Computed values

r2SCAN on r2SCAN+rVV10 geometries run on bare Si(111), with adatoms and rest atoms (2×2), surface Si atom (bonded to 2 Si, and to O of the adsorbate; 0.3 Å above the adsorbate-free surface's top heavy atom) beside reacted MoO2Cl2 (split into ClMoO2 (on Si) and Cl (on Si)), coverage 0.65 per nm² (remark: the real surface's full reconstruction is left out; other products may be lower; less sure, as electrons probably drifted into a level that the hole pulls down) finished: final-state Bader charge of Si, including the core-hole charge = 0.21 e
HSE06 ΔSCF on r2SCAN geometries run on ordered Hf0.5Zr0.5O2 (#7), Al substituting for Zr neighboring W substituting for Hf (Al(Zr)–W(Hf)), polar orthorhombic phase, Hf and Zr in alternate (001) planes, charge +1, atom: W with 7 O at 1.85 to 2.24 Å, part of the defect (remark: such values missed their lab check, which had only other elements) finished: W 4f XPS chemical shift vs. W on the Hf site (q = +2) = -0.32 eV